First-principles data

* Sc7SnS5 [Cmcm, orthorhombic]: DFT (r2SCAN) DOS at the Fermi level (SOC included) 0.74 per eV per atom
* SrAu10In [Pmmm]: DFT (r2SCAN) DOS at the Fermi level (SOC included) 0.33 per eV per atom
* Ca3Pt2Si4 [C2/m, monoclinic]: DFT (r2SCAN) DOS at the Fermi level (SOC included) 0.26 per eV per atom, SOC-corrected cohesive energy 4.81 eV per atom
* Fe3Pt12Zn [P4/mmm, tetragonal]: DFT (r2SCAN) DOS at the Fermi level (SOC included) 0.77 per eV per atom, SOC-corrected cohesive energy 5.12 eV per atom